Ta6SnPb [Pm-3] by PET-OMat-S (machine-learned potential) (remark: doubtful: the cell and its end members may not have kept one structure) -> E$_{mix}$ (ref. Ta$_{3}$Sn and Ta$_{3}$Pb, both Pm$\bar{3}$n) -2.850 meV atom⁻¹